At the RPBE//rev-vdW-DF2 level, the reaction Rh(EtCp)(chd)(g) + 9/4 CH3CH2OH(g) → Rh(s) + 9/4 CH2CO(g) + 13/2 C2H4(g) (chd: 1,3-cyclohexadiene) (remark: this method missed its lab check, putting depositions too far uphill) shows a ΔE_elec of reaction of 4.86 eV, a Gibbs reaction energy at 200 °C, all gases at 1 bar each of -0.35 eV, a Gibbs reaction energy at 300 °C, all gases at 1 bar each of -1.29 eV and a Gibbs reaction energy at 400 °C, all gases at 1 bar each of -2.23 eV.
At the transition-state theory on rev-vdW-DF2//r2SCAN+rVV10 level, the reaction O-H* + Ru(PhEt)(Et-chd) → O-Ru(PhEt)(Et-chd·H)* (Ru(PhEt)(Et-chd) = (1-ethyl-1,4-cyclohexadiene)(ethylbenzene)ruthenium) on amorphous SiO2 with 4.1 OH per nm² (1.45 nm² cell, gas at 10 Pa) (remark: this method missed its lab check on sticking probabilities; a higher saddle may lie on the way; a lower path may exist; an approximate top, which may be no true saddle; one patch of a glass that a learned potential made; the slab has a lower form) shows a log10(k_rev/s⁻¹) at 250 °C of 7.8.
According to CCSD(T)//ωB97X-D3(BJ), the reaction C2H2(g) → C2H(g) + H(g) (parent molecule: acetylene) (remark: not checked against measurements) has a bond cleavage energy at 0 K of 5.69 eV.
At the r2SCAN+rVV10 level, the ligand transfer F* + SiHCl(CH3)2 → Cl* + SiHF(CH3)2, which hands Cl to a top Mg atom (originally bonded to 5 F) on MgF2(110) (1.58 nm² cell) (remark: the ligand ends on another atom) shows a ΔZPE of reaction (separated reactants → separated products) of 0.01 eV.
According to HSE06 on r2SCAN geometries, an In atom (bonded to 5 O; 3.20 Å from the defect) at interstitial H (charge +1; as a hydroxyl; nearest metals In at 2.6 Å, In at 2.6 Å, In at 2.9 Å, In at 3.2 Å and Ga at 3.4 Å) in amorphous In-Ga-O with In:Ga = 2:1 (remark: such values missed their lab check, which had only other elements; a learned potential made the glass) has a C_Q(¹¹⁵In) of 283 MHz.
At the B3LYP-D4/C-PCM level, the first transition state in the aqueous oxidation of the Ge-Si bond of GeH2(SiH3)-SiH3 (a cluster model of SiGe) by H2O2 with F⁻ (3 further explicit waters, etchant at 1 mol/L, its parts already together, multistep oxidation; at this point: Si-F forms) shows a germanium–silicon separation along the bond to the leaving group of 2.454 Å and an imag. freq. (abs. value) of 121 cm^-1.
At the hybrid DFT (HSE06) level, interstitial oxygen in amorphous indium gallium zinc oxide (In:Ga:Zn = 1:1:2) (at a site where it rests at charge 0 as a peroxide ion, with O bonded to Zn at 1.98 Å, In at 2.30 Å, In at 2.33 Å, and O bonded to Zn at 2.05 Å, Zn at 2.30 Å) (remark: a learned potential made the glass; not checked against measurements, and a related check on crystals missed; a single hole may be bound too weakly; one site in one model) shows an effective U of the defect of -0.49 eV.
At the hybrid DFT (HSE06) level, the magnesium-vacancy pair (MgIn–VO) in c-indium oxide (energetically preferred configuration in each charge state) (remark: the supercell may bias an open shell's anisotropy; not checked against measurements) shows a minimum dE_f/dε over defect orientations for biaxial tensile strain in the (001) plane, q = +2, E_F at the VBM of -17 meV/%, a maximum dE_f/dε over defect orientations for biaxial tensile strain in the (001) plane, q = +2, E_F at the VBM of 63 meV/%, a minimum ∂E_form/∂ε over orientations, uniaxial tension along [110] with lateral relaxation, charge state +2, Fermi level at E_v of -34 meV/% and a max ∂E_form/∂ε for [110] uniaxial stress, tension positive, maximum taken over orientations, charge state q = +2, ε_F = VBM of 50 meV/%.
At the DFT (r2SCAN) level, O trapped at a vacancy in Pd in Fm-3m (O next to 3 Pd) (remark: run without spin, though r2SCAN would give the crystal moments) shows a smallest ħω of the three localized O modes in a rigid host lattice of 46 meV, a ħω_2 of O in the frozen host (ω_1 ≤ ω_2 ≤ ω_3) of 51 meV and a highest vibrational mode energy ħω of O (host atoms fixed) of 51 meV.
According to RPBE//rev-vdW-DF2, the reaction Ni(tmeda)Cl2(g) + 5/6 Si3H8(g) → NiSi2(s) + tmeda(g) + 1/2 SiCl4(g) + 10/3 H2(g) (tmeda: tetramethylethylenediamine) (remark: this method missed its lab check, putting depositions too far uphill) has a ΔE_elec of reaction of -2.18 eV, a Gibbs reaction energy at 200 °C, all gases at 1 bar each of -3.99 eV, a Gibbs reaction energy at 300 °C, all gases at 1 bar each of -4.31 eV and a Gibbs reaction energy at 400 °C, all gases at 1 bar each of -4.64 eV.
At the rev-vdW-DF2 level, *SiCl2CH3 → *CH3 + *SiCl2 on the Si-terminated (111) facet of C54-TiSi2 (remark: this method missed its lab check) shows an activation energy (E_a) relative to the adsorbed reactant state of 0.86 eV.
At the scalar-relativistic Hartree-Fock level, a neutral Ca atom interacting with a neutral Cu atom in vacuum (lowest-energy electronic solution found, vs. two non-interacting atoms) (remark: not checked against measurements) shows a pair interaction energy at an interatomic distance of 0.5 Å of 1084.0 eV, a pair interaction energy at an interatomic distance of 0.6 Å of 564.3 eV, a pair interaction energy at an interatomic distance of 0.7 Å of 312.7 eV, a pair interaction energy at an interatomic distance of 0.8 Å of 186.4 eV, a pair interaction energy at an interatomic distance of 0.9 Å of 117.5 eV and a pair interaction energy at an interatomic distance of 1 Å of 76.30 eV.